GeTa2C2Sn [P3m1]; LDA; unit-cell parameter a 3.358 angstrom; c 10.06 angstrom; theoretical density 9.760 g/cm³; average distance from each atom to its closest neighbor 2.153 angstrom
VO₂ [P2₁/c, no. 14]; PBEsol; V-site bond length averaged over the 7 nearest neighbours 1.974 angstrom
Pt [Fm3̄m, no. 225]; TPSS; near-Fermi-level density of states (DOS, window half-width ≈ 0.2 eV) 1.794 states/eV per atom; ⟨v_F⟩ 4.265 10⁵ m/s
CrCo₂Sr₅O₁₀ [Cm, no. 8]; PBE+U; average volume per atom 14.4 A^3/atom
TaZrC₂ [R3̄m, no. 166], +2% axial strain in the [0001] direction; MACE-MPA-0 (machine-learned potential); strain energy 7.411 meV atom⁻¹; tension-positive uniaxial stress 9.793 GPa
GaIn₃N₄ [P3m1, no. 156], -1.6% axial strain in the [0001] direction; PBE; mean strain normal to the load axis 0.436 %
antiperovskite MgCCo3 [Pm-3m], spins ferromagnetic; PBEsol; calculated E_gap 0.00 eV
AlSc₃B [Pm3̄m, no. 221], at a pressure of 6 GPa; PET-OMat-S (machine-learned potential); average volume per atom 18.7 A^3/atom